{"compound": "Ba4GaGe7", "space_group": "No. 187", "method": "WC", "remark": "doubtful: the cell and its end members may not have kept one structure", "mixing energy relative to BaGa2 and BaGe2 in the P6/mmm structure [meV/atom]": -11.63}
{"compound": "BaGaGe", "space_group": "No. 187", "method": "DFT-PBEsol", "remark": "doubtful: the cell and its end members may not have kept one structure", "mixing energy relative to BaGa2 and BaGe2 in the P6/mmm structure [meV/atom]": -72.28}